DFT results

| formula | space group | method | remark | result |
|---|---|---|---|---|
| La4Ga3 | R-3, No. 148 | PET-OMAD-S (machine-learned potential) | without LO-TO splitting | top zone-centre optical mode 151 cm⁻¹ |
| Pb3GeSe4 | R-3m, No. 166 | LDA | doubtful: it includes the strain energy of another functional's geometry | energy per atom referenced to the Pm atomic arrangement -4.198 meV per atom |